[r²SCAN] LiZnP in #216: density-of-states mass of the electrons = 0.73 mₑ, electron mass in the lightest direction = 0.33 mₑ, electron mass in the heaviest direction = 0.33 mₑ, electrons' distance to the next band at their edge = 1.21 eV, density-of-states mass of the holes = 1.36 mₑ, hole mass in the lightest direction = 0.38 mₑ
[r2SCAN+rVV10] LiAuS2 in #131: static dielectric constant = 8.9
[TASK] LiGaF3 in #2: calculated excess of the least direct gap over the band gap in TASK = 0.08 eV
[r²SCAN] SnGeTe2 in R3m: electronic permittivity = 40.04